| crystal | symmetry | functional | result |
|---|---|---|---|
| Ba2Ca2Sb2Se | I4/mmm | r2SCAN + SOC | VB spin splitting 0.00 meV; spin-splitting parameter α of the valence band 0.00 eV Å; conduction band spin-splitting energy 0.00 meV; spin-splitting parameter α of the conduction band 0.00 eV Å |
| BaGaIrO6 | P312 | r²SCAN | Curie–Weiss θ -111 K |
| Ni2Ge | No. 2 | r²SCAN | mean net atomic charge of Ni from Bader analysis -0.09 e; mean net atomic charge of Ge from Bader analysis 0.19 e |
| K2Mn3(SO4)3(OH)2·2H2O | No. 36 | r2SCAN+U | hole effective mass along the c axis 10 m₀ |
| Sr2TiRuO6 | No. 225 | HSE | computed electronic band gap 0.34 eV |
| NiPd4Cu4 | No. 139 | r²SCAN | mean net atomic charge of Ni from Bader analysis 0.23 e; mean net atomic charge of Pd from Bader analysis -0.25 e; mean net atomic charge of Cu from Bader analysis 0.20 e |
| TiMoAs2 | No. 164 | r²SCAN | plasma frequency 3.05 eV; √⟨v_F²⟩ 3.60 ×10⁵ m/s; product of electrical resistivity ρ and carrier mean free path λ 20.0 ×10⁻¹⁶ Ω m²; lowest Drude plasma frequency 2.84 eV; plasma frequency along the direction where it is highest 3.16 eV; ρλ along the most favorable axis 18.8 ×10⁻¹⁶ Ω m² |
| C26H37ClO6SSi | No. 1 | r2SCAN + SOC | r2SCAN-calculated gap including spin-orbit effects 2.67 eV |
| EuC2 | No. 15 | r²SCAN | elastic constant C46 32.2 GPa |
| T-50 B | - | r²SCAN | interband imaginary permittivity ε″ at 3 eV 4.8; interband imaginary permittivity ε″ at 5 eV 2.8 |
| HfZrS | No. 156 | r²SCAN | interband imaginary permittivity ε″ at 0.5 eV 32; interband imaginary permittivity ε″ at 0.75 eV 30; interband imaginary permittivity ε″ at 1 eV 29; interband imaginary permittivity ε″ at 1.25 eV 25; interband imaginary permittivity ε″ at 1.5 eV 23; interband imaginary permittivity ε″ at 2 eV 17 |
| V3Ir5 | No. 38 | r²SCAN | formation energy per atom -0.55 eV per atom |
| Pt4CuGa | No. 12 | r²SCAN | reflectance (λ = 450 nm) 55 %; reflectance (λ = 550 nm) 61 %; reflectance (λ = 633 nm) 66 %; reflectance (λ = 650 nm) 66 % |
| Ti6RuAl | C2/m | r²SCAN | elastic constant C46 -7.3 GPa |
| SnOF2 | P21 | r²SCAN | mean net atomic charge of Sn from Bader analysis 2.73 e; mean net atomic charge of O from Bader analysis -1.24 e; mean net atomic charge of F from Bader analysis -0.74 e |
| AlNb4Te8 | No. 160 | r2SCAN+rVV10 | net spin magnetisation including spin-orbit coupling 0.99 μB per formula unit |